Calculated properties

| compound | space group | system | theory | result |
|---|---|---|---|---|
| AsPRh3 | I212121, #24 | - | r²SCAN | lowest zone-center optical phonon frequency (negative if imaginary) -35.06 cm-1 |
| AlCuV | I4mm, #107 | lattice fixed to that of TaCuAl | HSE03+SOC | calculated bandgap 0.00 eV |
| PtS3SeSn | C2/m, #12 | - | r²SCAN | lattice parameter along the a axis 12.51 Å; b 7.275 Å; c-axis length 7.358 Å; mass density 5.884 g/cm^3; nearest-neighbor distance averaged over all atoms 2.448 Å; lattice angle β of the conventional cell 124.5 deg |
| ordered Sn0.5Si0.5O2 | Cmmm, #65 | - | WC | calculated direct gap Eg,dir 1.582 eV |